Calculated properties

| crystal | system | functional | remark | result |
|---|---|---|---|---|
| pristine (101) facet of anatase TiO2 | surface Ti atom (bonded to 7 O; 1.4 Å below the adsorbate-free surface's top heavy atom) beside reacted F2 (split into 2 × F (on Ti)), adsorbed at an areal density of 0.86/nm² | r²SCAN+rVV10 | other products may be lower | d_min(Ti–O) 1.84 Å; distance from Ti to its farthest bonded O neighbor 2.27 Å |
| TiN(111), with a full layer of O in the places of the next N, and H on one O in three | surface Ti atom (bonded to 3 O, and to O and 2 Cl of the adsorbate; 1.1 Å above the adsorbate-free surface's top heavy atom) beside intact adsorbed MoOCl4, coverage 1.08 per nm² | r²SCAN+rVV10 | an idealized termination; a bond of the surface opens | d_min(Ti–O) 1.95 Å; distance from Ti to its farthest bonded O neighbor 2.29 Å; Ti(surface)-O(adsorbate) bond distance 1.91 Å; shortest Ti(surface)–Cl(adsorbate) bond length 2.39 Å; distance from Ti to its farthest bonded Cl neighbour in the adsorbate 2.55 Å |